We ran HSE06 hybrid DFT on trigonal PtTiS₄ in P-3m1 and found that its calculated minimum direct band gap is 1.17 eV.